Calculated properties

tetragonal ScNb2Zn (No. 123) / hybrid DFT (HSE06) / lowest q = 0 optical phonon frequency ν_opt (minus sign if imaginary): 134.7 1/cm
tetragonal CaAu2Si2 (No. 139) / HISS / lowest q = 0 optical phonon frequency ν_opt (minus sign if imaginary): 47.35 1/cm
CeCoGe3 (I4mm), +1% uniaxial strain along [100] / DFT (r2SCAN) / lowest q = 0 optical phonon frequency ν_opt (minus sign if imaginary): 101.3 1/cm
hexagonal CsBC (No. 187) / DFT (r2SCAN) / lowest q = 0 optical phonon frequency ν_opt (minus sign if imaginary): 123.2 1/cm
tetragonal Hf3MoN4 (No. 139) / DFT (PBEsol) / lowest q = 0 optical phonon frequency ν_opt (minus sign if imaginary): -126.0 1/cm
rhombohedral ordered YIn0.5Al0.5S3 (No. 146) / MACE-MPA-0+D3(BJ) (machine-learned potential) / lowest q = 0 optical phonon frequency ν_opt (minus sign if imaginary): 74.28 1/cm
tetragonal BaGa2Sb (No. 99) / DFT (PBEsol) / lowest q = 0 optical phonon frequency ν_opt (minus sign if imaginary): 66.61 1/cm
cubic LiCu3TiS4 (No. 215) / DFT (PBEsol) / lowest q = 0 optical phonon frequency ν_opt (minus sign if imaginary): 84.34 1/cm / mean clamped-ion dielectric constant: 7.061 / zero-frequency electronic refractive index (directional average): 2.657 / refractive index difference n_e − n_o: 0.000
Hf2As3S (P4mm) / DFT (PBEsol) / lowest q = 0 optical phonon frequency ν_opt (minus sign if imaginary): 76.44 1/cm / phonon-limited basal-plane resistivity at 300 K: 13.02 uOhm cm / c-axis electron-phonon resistivity at 300 K: 261.1 uOhm cm / λ_e-ph: 0.380 / electron mean free path λ (300 K): 11.27 nm
tetragonal MgLa3Y2 (No. 123), +1.5% uniaxial strain along [110] / DFT (PBEsol) / lowest q = 0 optical phonon frequency ν_opt (minus sign if imaginary): 50.78 1/cm
tetragonal ordered Cd0.5Hg0.25Zn0.25S (No. 115) / Stillinger-Weber (force field) / lowest q = 0 optical phonon frequency ν_opt (minus sign if imaginary): 63.68 1/cm
Rb2AuH5 (I4mm) / DFT (PBEsol) / lowest q = 0 optical phonon frequency ν_opt (minus sign if imaginary): 61.47 1/cm / mean clamped-ion dielectric constant: 3.278 / zero-frequency electronic refractive index (directional average): 1.810
SnBr2I2 (C2/c) / rVV10 / lowest q = 0 optical phonon frequency ν_opt (minus sign if imaginary): 20.64 1/cm
tetragonal CdY2Ag (No. 123) / HISS / lowest q = 0 optical phonon frequency ν_opt (minus sign if imaginary): 71.65 1/cm
orthorhombic MoAgCu2 (No. 25) / PET-OMAD-S (machine-learned potential) / lowest q = 0 optical phonon frequency ν_opt (minus sign if imaginary): 30.27 1/cm
orthorhombic ScCuSe2 (No. 62) / DFT (PBEsol) / lowest q = 0 optical phonon frequency ν_opt (minus sign if imaginary): 46.71 1/cm